Computed values

Calculations on Zr3GeN2 [P63/mmc] with r2SCAN yield a share of the equilibrium shape on {0001} of 2.9 %.
Calculations on KNi3Ge2 [P6_3/mmc] with r2SCAN yield a share of the equilibrium shape on {0001} of 40.1 %.
Calculations on Ti6CO2 [P-31m] with r2SCAN yield a share of the equilibrium shape on {0001} of 12.5 %.
With r2SCAN, we obtain for ScHf5 [P-62m] a share of the equilibrium shape on {0001} of 8.1 %.
Calculations on YTe [P6_3/mmc] with r2SCAN+rVV10 yield a share of the equilibrium shape on {0001} of 4.1 %.
Calculations on Cr6CN2 [P-31m] with r2SCAN yield a share of the equilibrium shape on {0001} of 4 %.
Calculations on CaZn5 [P6/mmm] with r2SCAN+rVV10 yield a share of the equilibrium shape on {0001} of 6.8 %.